{"formula": "H₂N-Si-Si-H surface dimer (ε = −1%)", "xc": "PBE", "strain and crowding energy [eV per dimer]": 0.06}
{"formula": "Na6ZnS4", "sg": "P63mc", "xc": "r2SCAN", "formation energy [eV/atom]": -1.2}